- TaFe4P2 (P42/mnm, #136): r²SCAN with spin-orbit coupling in second variation r2SCAN m_orb at the site with the largest local moment 0.052 Bohr magnetons
- TaFe3 (Cmcm, #63): r²SCAN with spin-orbit coupling in second variation r2SCAN m_orb at the site with the largest local moment 0.061 Bohr magnetons
- Co5Al (Cmmm, #65): r²SCAN with spin-orbit coupling in second variation r2SCAN m_orb at the site with the largest local moment 0.068 Bohr magnetons
- Fe8NiPt7 (P4/mmm, #123): r²SCAN with spin-orbit coupling in second variation r2SCAN m_orb at the site with the largest local moment 0.059 Bohr magnetons
- FeCu (P4/mmm): r²SCAN with spin-orbit coupling in second variation r2SCAN m_orb at the site with the largest local moment 0.047 Bohr magnetons
- chromium sulfide bromide (Pmmn, #59): r²SCAN with spin-orbit coupling in second variation r2SCAN m_orb at the site with the largest local moment -0.011 Bohr magnetons